Simulation summary

Ni (Fm-3m), free-standing 0.87 nm diameter [110] nanowire, 14 atoms per repeat, 300 K, current along the wire by r²SCAN on rescaled PBEsol geometries (remark: not checked against measurements) → ballistic conductance 13.0 G₀, ballistic conductance per cross-sectional area 1.68 ×10¹⁵ S/m², ratio to the bulk's ballistic conductance per area 0.992, ratio to the bulk's conductivity (at the same constant relaxation time) 1.08, share of the ballistic conductance in the majority spin channel 38 %
palladium monosilicide (Pnma, orthorhombic), unsupported nanowire of diameter 0.61 nm with its axis along [001], made, 12 atoms per repeat, as Pd6Si6, 300 K, current along the wire by DFT-r2SCAN (remark: not checked against measurements) → ballistic conductance (Fermi level shifted by -0.2 eV) 1.66 G₀, ballistic conductance (Fermi level shifted by -0.1 eV) 1.07 G₀, ballistic conductance (Fermi level shifted by +0.1 eV) 1.06 G₀, ballistic conductance (Fermi level shifted by +0.2 eV) 1.01 G₀
platinum dialuminide (Fm-3m, cubic), unsupported nanowire of diameter 0.46 nm with its axis along [110], made, 4 atoms per repeat, as Al3Pt, 300 K, current along the wire by PBEsol + non-self-consistent spin-orbit coupling on rescaled r²SCAN geometries (remark: not checked against measurements) → ballistic conductance (Fermi level shifted by -0.2 eV) 2.39 G₀, ballistic conductance (Fermi level shifted by -0.1 eV) 3.12 G₀, ballistic conductance (Fermi level shifted by +0.1 eV) 3.25 G₀, ballistic conductance (Fermi level shifted by +0.2 eV) 2.36 G₀
OsAl (Pm-3m, cubic), unsupported nanowire of diameter 0.57 nm with its axis along [111], made, 10 atoms per repeat, as Al5Os5, 300 K, current along the wire by RPBE on rescaled r²SCAN geometries (remark: not checked against measurements; partly reconstructed from the ideal cut; functionals differ widely on its moments) → ballistic conductance (Fermi level shifted by -0.2 eV) 2.80 G₀, ballistic conductance (Fermi level shifted by -0.1 eV) 2.49 G₀, ballistic conductance (Fermi level shifted by +0.1 eV) 2.53 G₀, ballistic conductance (Fermi level shifted by +0.2 eV) 1.89 G₀